compound	symmetry	theory	mean distance from the Cr site to its 8 nearest neighbours [Å]
monoclinic ScCrMo4	C2/m, No. 12	r²SCAN	2.708
monoclinic Hf2Cr	C2/m, No. 12	GGA-PBEsol	2.745